Simulation summary

CsCu4S3 [P4/mmm], (103) surface; r2SCAN (remark: perhaps lowered by a distortion); surface energy 0.29 J/m²
Ag4 Ga4 Hf3 [Immm], (011) facet; r2SCAN; surface energy 1.39 J/m²